Computed values

Task: estimate the r²SCAN result for perovskite CsCaCl3.
Answer: static εr 8.9

Q: What does r2SCAN+rVV10 give for Ge3SiAs4Se4 in Pnn2, No. 34?
A: The static εr is 10.5.

Task: estimate the r2SCAN+rVV10 result for MgIn2Se4 in I-4, No. 82.
Answer: static εr 9.0

Q: What does r²SCAN give for MoTe2O7 in P21/c, No. 14?
A: The static εr is 16.1.

Q: What does r²SCAN give for RbTlBr4 in I41/a, No. 88?
A: The static εr is 7.5.

Q: What does r²SCAN give for Cs4KLiGa2F12 in R-3m?
A: The static εr is 7.2.

Task: estimate the r²SCAN result for Sr2PdTiO6 in R-3.
Answer: static εr 103.6

Task: estimate the HSE result for K2Mg(CO3)2 in R-3m, No. 166.
Answer: static εr 6.7

Task: estimate the r2SCAN+rVV10 result for B2SO6 in C2, No. 5.
Answer: static εr 11.1

Task: estimate the r²SCAN result for PbP2O6 in P21/c, No. 14.
Answer: static εr 11.9
In the lab, PbP2O6 (amorphous) shows a static permittivity of 15.6 (glass).

Q: What does r²SCAN give for Li5OBr3 in Immm, No. 71?
A: The static εr is 18.2.

Q: What does r²SCAN give for BaGeN2 in Cmce, No. 64?
A: The static εr is 17.1.